Computed values

compound; symmetry; theory; result
tetragonal AgBr6Sb; P4_2/m; r²SCAN+rVV10; "main component Vzz of the EFG tensor at Ag 4.35 ×10²¹ V/m²; electric field gradient asymmetry η at the silver nucleus 0.00; main component Vzz of the EFG tensor at Sb -3.61 ×10²¹ V/m²; electric field gradient asymmetry η at the antimony nucleus 0.04; abs(CQ) for Sb 47.4 MHz; highest NQR transition frequency for Sb 14.2 MHz"
Ag5In2Ga2; C2/m; r²SCAN; ρλ figure of merit along the worst transport axis 14.5 ×10⁻¹⁶ Ω m²